Computed values

At the TASK level, substitutional Si on the C site near the SiO2/4H-SiC(1-100) interface (1.9 Å into the 4H-SiC from interface 1, at a site bonded to 4 Si) (remark: one site in one model; the same calculation in HSE06 missed its lab check) shows a transition level above valence band of 4H-SiC (+1/0) of 0.01 eV.